According to HSE06-D3(BJ)//r²SCAN+rVV10, the reaction O-H* + Co(acac)3 → O-Co(acac)2* + Hacac (first ligand exchange) on SiO₂(101) surface (α-cristobalite) bearing 4.9 OH/nm² as single silanols (1.63 nm² simulation cell) (remark: not checked against measurements) has an adsorption energy prior to reaction, negative for binding of -1.44 eV, a reaction energy after desorption of the gaseous product, relative to the separated reactants of 0.14 eV, a reaction energy to the adsorbed product state, referenced to the separated reactants, before desorption of -1.18 eV and a desorption energy of the gaseous product of 1.33 eV.
According to rev-vdW-DF2//r²SCAN+rVV10, the reaction H2(g) + Cl* → H* + HCl(g) (exchange with a surface group; the molecule's H atom bonds to the surface group's Cl atom, and the rest of the molecule stays on the surface) at a surface Al atom on otherwise unpassivated AlAs(110) surface (adjacent As-H group, surface supercell of 1.36 nm²) (remark: not checked against measurements) has an adsorption energy prior to reaction, negative for binding of -0.10 eV and a reaction energy after desorption of the gaseous product, relative to the separated reactants of 1.52 eV.
According to rev-vdW-DF2//r²SCAN+rVV10, the reaction AlMe2(OiPr) → AlMe(OiPr)* + Me* (dissociative adsorption) on bare (-111) surface of monoclinic ZrO₂ (computational cell spanning 1.33 nm^2) (remark: not checked against measurements) has an adsorption energy prior to reaction (negative values indicate binding) of -2.92 eV, an energy of reaction from isolated reactants to product of -2.54 eV and a reaction energy from separated reactants to product at the most stable site found of -2.69 eV.
According to HSE06-D3(BJ)//r²SCAN+rVV10 with a ωB97M-V cluster correction, the etch step (*Si)SiI3 + I(g) → *Si• + SiI4(g) (I• breaking the last Si-Si back bond; once the site has reacted with 2 HI) on Si(111) capped by a monolayer of H, one on each topmost Si (in-plane supercell area: 1.15 nm2) (remark: not checked against measurements; without the halogen atom's spin-orbit coupling) has a pre-reaction adsorption energy, negative for a bound state of -0.43 eV.
According to RPBE//r²SCAN+rVV10, the reaction Si2Cl6 → SiCl3* + SiCl3* (dissociative adsorption; SiCl3 = trichlorosilyl) on unpassivated MgO(100) surface (1.41 nm² simulation cell) (remark: not checked against measurements; that state lies past the path's highest saddle) has an adsorption energy prior to reaction, negative for binding of 0.00 eV.
According to r²SCAN+rVV10, the etch step COF2(g) → COF (on 1 O) + F (on 1 Ge) (COF2 breaking its C-F bond) on clean rutile GeO₂(110) surface (lateral cell size: 1.07 nm²) (remark: not checked against measurements; sensitive to the slab's thickness) has a pre-reaction adsorption energy (negative = favorable) of -0.86 eV and an E(product) − E(separated reactants) of -1.66 eV.
At the HSE06-D3(BJ)//r²SCAN+rVV10 with a ωB97M-V cluster correction level, the etch step (*C)2(*CH)CH + H2O(g) → (*C)2CH(OH) + *CH2 (H2O breaking the C-C dimer bond) on diamond(100)-(2×1), with one H on each dimer atom (1.01 nm² cell) (remark: not checked against measurements) shows a pre-reaction adsorption energy (negative = favorable) of -0.12 eV and an E(product) − E(separated reactants) of 1.68 eV.
At the r²SCAN+rVV10 level, the reaction N-SiH2(NHtBu)* + NH2 → N-SiH(NHtBu)* + NH3 (hydrogen abstraction by a radical; following N-H* + SiH2(NHtBu)2 → N-SiH2(NHtBu)* + tBuNH2; the grafted Si is bonded to one NH of the surface) on β-Si3N4(0001) with 6.0 NH2 and 6.0 NH per nm² (1.50 nm² cell) (remark: not checked against measurements; no other adsorption site was searched) shows an adsorption energy prior to reaction (negative values indicate binding) of -0.30 eV.
At the RPBE//r²SCAN+rVV10 level, the reaction AlCl3(g) → AlCl2* + Cl* (dissociative adsorption) at the two atoms of one dimer (bare Ge and bare Ge) on otherwise H-covered Ge(001)-2×1 (2.56 nm² cell) (remark: not checked against measurements) shows an adsorption energy prior to reaction, negative for binding of -0.90 eV and an energy of the product relative to the separated reactants of -0.54 eV.
At the rev-vdW-DF2//r²SCAN+rVV10 level, the reaction O-AlMeCl* + H2O → O-AlCl(OH)* + CH4 (co-reactant's ligand exchange; following O-H* + AlMe2Cl → O-AlMeCl* + CH4; the grafted Al is bonded to two O and one OH of the surface) on hydroxylated monoclinic HfO2(001), with 7.6 bridging OH per nm² (1.06 nm² cell) (remark: not checked against measurements) shows an adsorption energy prior to reaction (negative values indicate binding) of -0.98 eV, a ΔE from infinitely separated reactants to infinitely separated products of -1.50 eV, a ΔE from infinitely separated reactants to infinitely separated products for the best of the sites tested of -1.89 eV, a ΔE_rxn from separated reactants to products still adsorbed on the surface of -1.71 eV and a desorption energy of the gas-phase product of 0.21 eV.
According to r²SCAN+rVV10, the reaction WF6 → WF5* + F* (dissociative adsorption) on bare Al(111) (1.10 nm² cell) (remark: not checked against measurements) has an adsorption energy prior to reaction, negative for binding of -1.60 eV and an energy of the product relative to the separated reactants of -1.59 eV.
According to RPBE//r²SCAN+rVV10, the reaction AsH3(g) → AsH2* + H* (dissociative adsorption; AsH2 goes to the Ga atom and H to the As atom) at two bonded surface atoms (bare Ga and bare As) on clean GaAs(110) surface under +1.5% in-plane strain (1.39 nm² simulation cell) (remark: not checked against measurements) has an adsorption energy prior to reaction, negative for binding of -0.05 eV and an energy of the product relative to the separated reactants of -0.15 eV.
According to rev-vdW-DF2//r²SCAN+rVV10, the ligand transfer F* + Ga(NMe2)3 → NMe2* + GaF(NMe2)2, which hands NMe2 to a top Zr atom (originally bonded to 6 F) on β-ZrF₄ (100) surface (in-plane supercell area: 1.54 nm2) (remark: not checked against measurements) has a pre-reaction adsorption energy, negative for a bound state of -1.52 eV, a ΔE_r from isolated reactants to desorbed products of -0.05 eV, a reaction energy to the adsorbed products, referenced to the separated reactants, excluding desorption of -0.99 eV and a product desorption energy of 0.94 eV.
At the HSE06-D3(BJ)//r²SCAN+rVV10 level, the reaction GeH3SiH3(g) + H* → SiH3* + GeH4(g) (exchange with a surface group; the molecule's Si atom gives one of its own H atoms to the leaving group, and takes the surface's) at a surface Ge atom next to Si on H:Si(001)-2×1 (computational cell spanning 2.36 nm^2) (remark: not checked against measurements) shows an adsorption energy prior to reaction (negative values indicate binding) of -0.54 eV, a ΔE from infinitely separated reactants to infinitely separated products of -0.37 eV, a ΔE_rxn from separated reactants to products still adsorbed on the surface of -0.59 eV and a desorption energy of the gas-phase product of 0.22 eV.
At the RPBE//r²SCAN+rVV10 level, the ligand transfer F* + SiHCl(CH3)2 → H* + SiFCl(CH3)2, which hands H to a top Zn atom (originally bonded to 5 F) on ZnF2(110) (1.65 nm² cell) (remark: not checked against measurements) shows a pre-reaction adsorption energy, negative for a bound state of -0.01 eV, a ΔE_r from isolated reactants to desorbed products of -0.33 eV, a reaction energy to the adsorbed products, referenced to the separated reactants, excluding desorption of -0.38 eV and a product desorption energy of 0.05 eV.
According to r²SCAN+rVV10, the etch step CH3Cl(g) → CH3 (on 3 Ta) + Cl (on 3 Ta) (CH3Cl breaking its C-Cl bond) on bare θ-TaN(0001), Ta-terminated (in-plane supercell area: 0.89 nm2) (remark: not checked against measurements; its electronic state is in doubt; the surface is metastable, as it has a lower form) has a pre-reaction adsorption energy, negative for a bound state of -1.13 eV and an E(product) − E(separated reactants) of -4.67 eV.
According to r²SCAN+rVV10, the reaction O-MoF5* + H2O → O-MoF4(OH)* + HF (co-reactant's ligand exchange; following O-H* + MoF6 → O-MoF5* + HF; the grafted Mo is bonded to one O and one OH of the surface) on a-InGaZnO₄ with 6.9 OH/nm² (1.16 nm² simulation cell) (remark: not checked against measurements; one patch of a glass that a learned potential made) has an adsorption energy prior to reaction, negative for binding of -1.03 eV, a reaction energy after desorption of the gaseous product, relative to the separated reactants of 0.21 eV, an E_rxn at the most stable site found (separated products vs. separated reactants) of -0.02 eV, a reaction energy to the adsorbed product state, referenced to the separated reactants, before desorption of -0.64 eV and a desorption energy of the gaseous product of 0.85 eV.
At the RPBE//r²SCAN+rVV10 level, the reaction Ni(CO)4 → Ni(CO)3* + CO (neutral ligand's displacement) on hydroxylated α-Al₂O₃(0001) surface (15.3 bridging OH nm⁻²) (1.37 nm² simulation cell) (remark: not checked against measurements) shows an adsorption energy prior to reaction, negative for binding of 0.31 eV, a reaction energy after desorption of the gaseous product, relative to the separated reactants of 1.11 eV, a reaction energy to the adsorbed product state, referenced to the separated reactants, before desorption of 1.16 eV and a desorption energy of the gaseous product of -0.06 eV.
According to RPBE//r²SCAN+rVV10, the reaction SiH(NMe2)3 → SiH(NMe2)2* + NMe2* (dissociative adsorption) on clean w-ZnO(10-10) (1.34 nm² simulation cell) (remark: not checked against measurements) has an adsorption energy prior to reaction, negative for binding of 0.04 eV, an energy of the product relative to the separated reactants of 0.11 eV and a reaction energy ΔE, separated reactants → product, at the most favorable site found of -0.67 eV.
According to r²SCAN+rVV10, the ligand transfer Cl* + CH3COOH → CH3COO* + HCl, which hands CH3COO to a top Cu atom (originally bonded to 3 Cl) on CuCl surface with (110) orientation (in-plane supercell area: 1.60 nm2) (remark: not checked against measurements; the whole slab distorted, so it may not be the real surface) has a pre-reaction adsorption energy, negative for a bound state of -0.78 eV and a reaction energy with the surface in its lowest-energy configuration found, separated reactants to separated products of 0.46 eV.
At the HSE06-D3(BJ)//r²SCAN+rVV10 level, the reaction B(C2H5)3(g) → B(C2H5)2* + C2H5* (dissociative adsorption; B(C2H5)2 goes to the In adatom and C2H5 to the In rest atom) at an adatom and the nearest rest atom (bare In and bare In) on clean InN(0001)-(2×2) with In adatoms (1.30 nm² simulation cell) (remark: not checked against measurements; its electronic state is in doubt; the path was followed in a higher electronic state; the surface has already gained unpaired spins) shows an adsorption energy prior to reaction, negative for binding of -0.90 eV.
According to RPBE//r²SCAN+rVV10, the reaction Ge2H6(g) → Ge2H5* + H* (dissociative adsorption; Ge2H5 goes to the Sn atom and H to the Ge atom) at neighbouring atoms of two dimers in one row (bare Ge and bare Sn) on clean Ge(001)-2×1 (2.56 nm² cell) (remark: not checked against measurements) has an adsorption energy prior to reaction, negative for binding of 0.21 eV and an energy of the product relative to the separated reactants of -0.43 eV.
At the RPBE//r²SCAN+rVV10 level, the reaction Si(OEt)4 → Si(OEt)3* + OEt* (dissociative adsorption) on unpassivated TiN(100) surface (1.16 nm² simulation cell) (remark: not checked against measurements) shows an adsorption energy prior to reaction, negative for binding of 0.52 eV and an energy of the product relative to the separated reactants of 0.63 eV.
According to RPBE//r²SCAN+rVV10, the reaction O-H* + InMe3 → O-InMe2* + CH4 (first ligand exchange) on 4H-SiC(0001) with every top-layer Si capped by one OH (computational cell spanning 0.98 nm^2) (remark: not checked against measurements; on the hexagonally stacked one of this polytype's two terraces) has an adsorption energy prior to reaction (negative values indicate binding) of 0.35 eV, a ΔE from infinitely separated reactants to infinitely separated products of -0.82 eV, a ΔE_rxn from separated reactants to products still adsorbed on the surface of -0.71 eV and a desorption energy of the gas-phase product of -0.12 eV.